{"compound": "NiSi", "space_group": "Pnma", "system": "freestanding 1.28-nm-thick (100)-oriented thin film, 20 atomic layers, both faces Si-terminated and cut 0.87 Å above the next Ni layer, with 5.4 O atoms/nm² adsorbed in an ordered layer on the top face", "method": "RPBE on rescaled r²SCAN geometries", "DOS(EF) normalised by the number of atoms in the conductor [states/(eV atom)]": 0.339}
{"compound": "HF2⁻-mediated Ge–O cleavage of Ge(OH)3-OSiH3, a cluster model of oxidized SiGe, in aqueous solution", "system": "2 further explicit waters, etchant at 1 mol/L, associative path", "method": "LC-ωPBE-D3(BJ)/SMD//B3LYP-D4", "remark": "this method missed its lab check; the change with temperature is unreliable", "decadic logarithm of the Eyring–Polanyi rate per bond in s⁻¹ at 80 °C with etchant at 1 mol dm⁻³": 4.9}
{"compound": "rutile MgF2", "system": "W_i defect", "method": "r²SCAN with HSE06 band edges", "remark": "a lower state may be missing; an unsure finite-size correction; a charge may not be stable; such peaks were too low in GaN", "PL peak position for radiative hole capture by the +2 charge state [eV]": 2.76}
{"compound": "amorphous InZnO_x (In/Zn = 1/2)", "system": "O atom (bonded to 2 In and 2 Zn; 3.12 Å from the defect) at an O vacancy holding one H (charge +1; as H on metal; the missing O was bonded to 3 Zn; nearest metals Zn at 1.7 Å, Zn at 1.8 Å, Zn at 2.7 Å, Zn at 2.9 Å and Zn at 3.2 Å)", "method": "r2SCAN", "remark": "such values missed their lab check; a learned potential made the glass", "C_Q(¹⁷O) [MHz]": -1.78, "asymmetry parameter of the nuclear quadrupole interaction": 0.59}
{"compound": "4H-SiC", "space_group": "P63mc", "system": "Be on Si's site next to Cl on C's site, on the hexagonal site of C and the quasi-cubic site of Si, net spin 0 μB at charge +1 and 1 μB at charge 0, in a metastable form at charge +1", "method": "HISS", "remark": "this method missed its lab check", "E(0/+) - E_VBM [eV]": 2.92, "E_CBM - E(0/+) [eV]": 0.76}
{"compound": "2H-AlN", "system": "V_N–Hf_Al, charge -1, spin 1/2, about C1 symmetry, nucleus: Al with 3 N at 1.93 to 1.96 Å, 2.84 Å from the atom with the most spin", "method": "HSE06", "e²qQ/h of ²⁷Al [MHz]": -5.86, "nuclear quadrupole coupling asymmetry η": 0.40, "integrated spin magnetization in the atom's Voronoi volume [electrons]": 0.144, "s-orbital spin population in the atom's PAW sphere [electrons]": 0.021, "PAW-sphere p spin population of the atom [electrons]": 0.029, "integrated d spin density inside the atomic PAW sphere [electrons]": 0.005}
{"compound": "amorphous In-Ga-Zn oxide (In:Ga:Zn = 1:4:1)", "system": "Ga atom (bonded to 4 O; 3.87 Å from the defect) at interstitial H (charge -1; as H on metal; nearest metals Ga at 1.7 Å, Ga at 1.8 Å, Ga at 2.7 Å, Ga at 2.9 Å and Zn at 3.2 Å)", "method": "LAK on r²SCAN geometries", "remark": "such values missed their lab check; a learned potential made the glass; usually not the lowest form at this charge", "⁷¹Ga NMR quadrupolar coupling parameter C_Q [MHz]": -8.8}
{"compound": "amorphous In-Zn oxide (In:Zn = 1:1)", "system": "random atom, defect-free", "method": "r²SCAN ΔSCF", "remark": "not checked against measurements; a learned potential made the glass", "average In 3d binding energy shift of 14 sites with respect to the In average in the defect-free film [eV]": 0.08, "XPS binding-energy shift of In 3d from the indium average in the defect-free film (lowest value among 14 sites) [eV]": -0.26, "ΔBE(In 3d) relative to the In mean in the defect-free film (max of 14 sites) [eV]": 0.62, "In 3d ΔBE spread (1σ over 14 sites) [eV]": 0.30, "In 3d BE shift vs. the defect-free film's In mean (average of the 7 sites with 5 O as bonded neighbors) [eV]": -0.05, "In 3d BE shift vs. the defect-free film's In mean (average of the 7 sites with 6 O as bonded neighbors) [eV]": 0.20}
{"compound": "bare, unpassivated (-111) surface of the monoclinic polymorph of ZrO2", "system": "Cl atom (bonded to Si; 3.8 Å above the adsorbate-free surface's top heavy atom) of intact adsorbed SiCl4, coverage 0.75 per nm²", "method": "r²SCAN on r²SCAN+rVV10 geometries", "remark": "at best metastable, as a reacted form is lower", "Bader effective charge of chlorine in the ground state [e]": -0.72, "Cl Bader charge (core-hole state, incl. hole charge) [e]": 0.03, "adsorbate Bader electron gain in the core-hole state (overstates charge transfer)": 0.15}
{"compound": "ZrSiO4", "space_group": "I41/amd", "system": "S–vacancy pair moving on the O sublattice, path: the lowest for long-range travel, charge +2", "method": "r2SCAN", "remark": "not checked against measurements", "activation energy for migration [eV]": 2.50, "migration volume (positive if pressure raises the barrier) [Å^3]": 4.6, "strain derivative of the migration barrier for biaxial strain in the (001) plane (tensile positive) [meV/%]": -11, "(∂Em/∂ε)_min over orientations, uniaxial stress along [100], tension positive [meV/%]": -146, "maximum strain derivative of the migration barrier over orientations, uniaxial stress along [100] (tensile strain positive) [meV/%]": 135}
{"compound": "amorphous In-Ga oxide (In:Ga = 2:1)", "system": "In atom (bonded to 5 O; 2.50 Å from the defect) at interstitial H (charge -1; as H on metal; nearest metals Ga at 1.5 Å, In at 2.5 Å, Ga at 2.6 Å, Ga at 3.1 Å and In at 3.4 Å)", "method": "HSE06 on r²SCAN geometries", "remark": "such values missed their lab check, which had only other elements; a learned potential made the glass; usually not the lowest form at this charge; includes a lasting rearrangement of the glass", "nuclear quadrupole interaction constant C_Q(¹¹⁵In) [MHz]": 401}
{"compound": "ZnO:Co (16.7 cat%), layered hexagonal structure with the layers fixed flat", "system": "stress-free, one quasi-random Zn40Co8O48 cell", "method": "r²SCAN+rVV10", "mean atomic charge of Zn from Bader analysis [e]": 1.31, "mean atomic charge of Co from Bader analysis [e]": 1.30, "mean atomic charge of O from Bader analysis [e]": -1.31}
{"compound": "BAs (F-43m) at 3.12% Ge occupancy of the B site (1.1×10²¹ Ge atoms per cm³)", "system": "periodic array of neutral dopants, at the undoped r2SCAN lattice, no spin-orbit coupling", "method": "r2SCAN", "remark": "not checked against measurements", "Fermi energy referenced to the CBM (RBA, dopant-free host, same electron density) [eV]": 0.301, "Fermi-level DOS of the undoped crystal in the rigid-band approximation (RBA) at the same electron density n [per eV per cm³]": 6.7e+21}
{"compound": "amorphous In-Ga-Zn-O (In:Ga:Zn = 10:1:1)", "system": "O atom (bonded to 4 In; 3.25 Å from the defect) at interstitial H (charge -1; as a hydroxyl; nearest metals In at 2.7 Å, In at 2.8 Å, In at 2.8 Å, In at 3.0 Å and In at 3.0 Å)", "method": "r2SCAN", "remark": "not checked against measurements; a learned potential made the glass; metals trap two of the electrons, and in HSE06 such forms are almost never as stable as charge +1; includes a lasting rearrangement of the glass; without the cell's charged background, about 0.2 eV higher per unit of positive charge; with the core hole its sign may differ", "initial-state O 1s core-level binding energy shift relative to the O average in the defect-free film [eV]": 0.33, "initial-state O 1s core-level binding energy shift relative to the same atom in the defect-free structure [eV]": 0.01}
{"compound": "α-cristobalite SiO2(101) surface with 4.9 single silanol groups per nm²", "system": "band of the O-H stretch of weakly hydrogen-bonded OH bonded to Si (the lower in wavenumber of 2 such; 2 modes per cell) at the reacting site after the step O-H* + RuCpEt(CO)2 → O-Ru(C5H5)(CO)2* + C2H6, 1.6 nm² cell", "method": "r²SCAN+rVV10", "remark": "the product may have lower forms", "mean length of the bonds involved in the stretch [Å]": 0.965, "longitudinal Cartesian force constant between the bonded atoms [eV/Å²]": 48.4, "H···O hydrogen-bond length [Å]": 2.45}
{"compound": "one Cd atom on free-standing monolayer 1T-TiS2 with two S vacancies, one in each face and as close as they can be", "method": "RPBE on r²SCAN+rVV10 geometries", "remark": "not checked against measurements; the empty opening is metastable; assumes that the spin changes freely", "activation energy for penetration of the sheet from the site where it lands [eV]": 1.98}
{"compound": "wurtzite ZnO", "system": "N_O–Ag_Zn, charge +2, spin 1, about Cs symmetry, nucleus: Ag with 1 N at 2.13 Å and 2 O at 2.25 Å, part of the defect, 2.13 Å from the atom with the most spin", "method": "r²SCAN on HSE06 geometries", "integrated spin magnetization in the atom's Voronoi volume [electrons]": 0.159}
{"compound": "beta-Si3N4", "space_group": "P63/m", "system": "C on Si's site next to Ge on Si's site, charge -1, spin 1/2, about C1 symmetry, nucleus: Ge with 4 N at 1.81 to 1.88 Å, part of the defect, 3.02 Å from the atom with the most spin", "method": "r²SCAN on HSE06 geometries", "⁷³Ge NQCC (eQV_zz/h) [MHz]": 15.7, "integrated spin magnetization in the atom's Voronoi volume [electrons]": 0.048}
{"compound": "β-Ga2O3", "space_group": "C2/m", "system": "Hf on Ga's site next to N on O's site, in its lowest form at each charge", "method": "DD-r²SCAN", "remark": "the pair may not be bound; its two charges lie on unlike sites or axes; not checked against measurements", "E(0/+) - E_VBM [eV]": 2.53, "d(ET − EV)/dp, +1/0 level [meV/GPa]": 2, "pressure coefficient of the energy separation from the (+1/0) level up to the CBM [meV/GPa]": 42}
{"compound": "Sn_i in a-C:H with 36 at.% H", "system": "charge 0, mean over cells' lowest sites", "method": "HSE06 on r²SCAN geometries", "remark": "not checked against measurements; the glass is a bond-switching model", "solution energy referenced to the isolated Sn atom [eV]": -1.46}
{"compound": "crystalline Si3Ge (P-4m2) with 7.5×10²⁰ cm⁻³ of V impurities at 2.08% Si-site occupancy", "system": "ordered alloy, periodic array of neutral dopants, site beside 2 Si and 2 Ge, at the undoped r2SCAN lattice, site symmetry mm2, no spin-orbit coupling", "method": "LAK on r²SCAN geometries", "remark": "not checked against measurements; another form is close in energy, and other methods may prefer it; other states lie between the host-like edges", "calculated gap between occupied and unoccupied bands of the doped supercell at the sampled k-points [eV]": 0.359}
{"compound": "Zr-O bond scission in Zr(OH)3-OSi(OH)3 (Zr silicate cluster model) by H2O2 in water without O-O bond cleavage", "system": "3 further explicit waters, etchant at 1 mol/L, a path on which the metal first binds the new group", "method": "ωB97M-V/C-PCM//B3LYP-D4", "remark": "this method missed its lab check; the metal has fewer neighbors than in many solids, so may react far more easily than its film; the metal may hold too few waters; ωB97M-V's barriers on metals are below measured ones; forms with a further bridge, which can be much lower, were left out", "Δ‡G at 25 °C (greatest increase from the reactants or any preceding local minimum) [kJ mol⁻¹]": 65.4, "decadic logarithm of the Eyring–Polanyi rate per bond in s⁻¹ at 25 °C with etchant at 1 mol dm⁻³": 1.3}
{"compound": "reactant complex of the gas-phase oxidative addition Ru(chd)(CO)2 + H2S → RuH(chd)(SH)(CO)2", "system": "singlet; chd: 1,3-cyclohexadiene", "method": "ωB97M-V//ωB97X-D3(BJ)", "remark": "not checked against measurements", "H(298 K) − ΣH(free reactants, 298 K) [kJ mol⁻¹]": -88.0}
{"compound": "amorphous GaZnO_x (Ga/Zn = 1/5)", "system": "Zn atom (bonded to 4 O; 3.54 Å from the defect) at an O vacancy holding one H (charge +1; as H on metal; the missing O was bonded to 1 Ga and 3 Zn; nearest metals Ga at 1.7 Å, Zn at 2.0 Å, Zn at 2.3 Å, Zn at 2.4 Å and Zn at 3.4 Å)", "method": "LAK on r²SCAN geometries", "remark": "such values missed their lab check; a learned potential made the glass", "nuclear quadrupole coupling constant C_Q of ⁶⁷Zn [MHz]": 16.0}
{"compound": "ferroelectric orthorhombic HfO2", "system": "Si_Hf defect, charge 0, C1 symmetry", "method": "PBEsol at r²SCAN's lattice", "average Si–O bond length (2 bonds of the defect Si, 96-site supercell, single k-point) [Å]": 1.775}
{"compound": "one O atom on free-standing monolayer h-BN with a 21.8° tilt boundary of pentagons and heptagons, with B-B bonds", "system": "the relaxed defect's two sides differ, and one is called the upper, at the transition state for passing through", "method": "r²SCAN+rVV10", "remark": "bonds of the sheet break open", "signed height above the sheet's mid-plane [Å]": -0.09, "O Bader charge [e]": -1.63, "on-site magnetic moment of O within the PAW radius [μ_B]": 0.00, "smallest separation between the guest oxygen and any boron atom of the host sheet [Å]": 1.31, "maximum atomic displacement Δr_max within the membrane [Å]": 0.56, "sheet deformation energy [eV]": 3.50}
{"compound": "parallel bilayer of CdI2-type ZnCl2 on GaS sliding from AbbA BcA to AbbA CaB stacking", "system": "sites lettered from the bottom, anions in capitals, strained to a common lattice", "method": "rev-vdW-DF2", "remark": "not checked against measurements", "unit cell length a [Å]": 3.582, "change in the electrostatic potential step (top vacuum minus bottom vacuum) [mV]": 13.9, "switchable 2D polarization (half the absolute change in out-of-plane dipole moment per unit area) [pC/m]": 0.062, "peak interlayer shear stress (out of AbbA BcA stacking) [MPa]": 237}
{"compound": "Co/Si-terminated CoSi2(110) with adsorbed SiClCH2CHCH2", "method": "rev-vdW-DF2", "remark": "the surface itself rearranges", "minimum adsorbate–surface C–Si distance [Å]": 1.93, "minimum adsorbate–surface Si–Co distance [Å]": 2.22, "shortest Si-Si bond length at the adsorbate/surface interface [Å]": 2.38, "d_C–C of the adsorbed species [Å]": 1.53, "d(C–Si) in the adsorbate [Å]": 1.92, "d(Si–Cl) in the adsorbate [Å]": 2.09}
{"compound": "the reaction MoO2Cl2* → MoO2Cl* + Cl* on Si-terminated Mo3Si(110) precovered with 7.4 Cl per nm²", "system": "1.35 nm² cell", "method": "r²SCAN+rVV10//rev-vdW-DF2", "remark": "the same calculation in rev-vdW-DF2 missed its lab check on clean surfaces' barriers; the layer rearranges into a higher form than its reference, and a lower one may exist; the barrier may be too high, as the path starts above the reactants' lowest state; the saddle is mainly another motion than the bond's breaking", "activation barrier relative to the adsorbed reactant [eV]": 1.68}
{"compound": "polar orthorhombic (Pca21) ZrO2 with Ce on 12.5% of the cation sites", "system": "(111) film at -2% biaxial strain, one quasi-random Zr28Ce4O64 cell, uniform polarization reversal with oxygen crossing the cation planes, through Pbcm", "method": "r²SCAN+rVV10", "average volume per cation in the transition-state structure [Å^3]": 33.49, "calculated band gap (at the transition state) [eV]": 2.36}
{"compound": "single Si vacancy in the near-interface region of Al2O3 on (001)-oriented Si", "system": "4.6 Å into the Si from interface 1, the upper (001) face of Si against Al2O3, at a site bonded to 4 Si, Fermi level at the VBM of Si, against Si", "method": "HISS", "remark": "one site in one model; a nearby site is lower; a lower state of another sort isn't counted; not checked against measurements", "E^f (q = +2) [eV]": 3.82}
{"compound": "cubic CdTe", "system": "V_Cd–F_Te, in its lowest form at each charge", "method": "r2SCAN", "remark": "not checked against measurements", "lowest principal elastic dipole moment at charge -1 and EF = Ev (positive sign: defect expands the lattice) [eV]": -10.4, "middle principal elastic dipole moment at charge -1, Fermi level at VBM (sign convention: positive expands the crystal) [eV]": -6.6, "highest principal component of the elastic dipole tensor, P_max (charge state -1, Fermi level at the valence band maximum, positive for expansion of the host) [eV]": -6.1}